Computed values

* MoO$_{6}$Sn$_{3}$ [#14]: r²SCAN+rVV10 formation energy from the elements -1.8 eV atom⁻¹
* SmFe4B [P6/mmm]: r²SCAN (remark: 4f moments left out) maximum local magnetic moment 2.81 μB, magnetization 1.22 T, absolute spin polarisation at the Fermi level 13 %, energy gain of the FM state over the most stable alternative spin configuration 19 meV per magnetic atom
* (01$\bar{1}$2) Al$_{2}$Fe$_{4}$O$_{9}$ surface [#165]: r²SCAN surface energy γ 1.4 J/m^2
* Mg2Rh2O5 [Pbam]: r²SCAN average volume per atom 10 Å3/atom
* Bi2NiS5 [P-1]: r²SCAN+rVV10 maximum local magnetic moment 1.05 μB, magnetization 0.03 T, absolute spin polarisation at the Fermi level 53 %
* HoMnPS [#36]: r²SCAN+rVV10 (remark: 4f moments left out) maximum local magnetic moment 4.05 μB, magnetization 0.00 T, energy gain of the FM state over the most stable alternative spin configuration -129 meV per magnetic atom
* LiTaNb2N4 [Pnn2], (110) surface: r²SCAN surface energy γ 2.3 J/m^2
* CuS$_{2}$Zr [#156]: r²SCAN formation energy from the elements -1.2 eV atom⁻¹
* MoNa$_{2}$O$_{5}$ [#1], spin polarization neglected: r²SCAN+rVV10 average volume per atom 13 Å3/atom
* K4Mg2OsTaO6F6 [I4/mmm]: r²SCAN+U+rVV10 formation energy from the elements -2.9 eV atom⁻¹
* Cl$_{4}$MnRb$_{2}$ [#139]: r²SCAN+U+rVV10 shear modulus G 11 GPa, E 28 GPa
* Ga$_{3}$MnNi$_{6}$Ta$_{2}$ [#139]: r²SCAN (remark: the magnetic order is undecided) maximum local magnetic moment 3.84 μB, magnetization 0.35 T, absolute spin polarisation at the Fermi level 25 %, energy gain of the FM state over the most stable alternative spin configuration 3.8 meV per magnetic atom